Calculated properties

| Compound | Symmetry | Theory | Formation energy [eV/atom] |
|---|---|---|---|
| SrSe3 | #113 | PET-OMat-S (machine-learned potential) | -1.0 |